Task: estimate the DFT (r2SCAN) result for TlPaO3 (Pm-3m, #221).
Answer: crystal density 9.57 g cm⁻³, energy above the lowest-energy combination of other phases -44 meV/atom and E_coh per atom 6.34 eV atom⁻¹

Task: estimate the DFT (r2SCAN) result for Cu3VSe4 (P-43m).
Answer: crystal density 5.32 g cm⁻³, energy above the lowest-energy combination of other phases -124 meV/atom and E_coh per atom 3.88 eV atom⁻¹

Q: What does DFT (r2SCAN) give for Tb2OSeF2 (P63/m)?
A: The K0 is 100 GPa.

Task: estimate the r2SCAN+U result for copper germanate (P2_1/c, #14).
Answer: crystal density 5.98 g cm⁻³ and energy above the lowest-energy combination of other phases 61 meV/atom
Measurements on CuGeO3 (Pmma) find a density of 5.1 g/cm³ (300 K).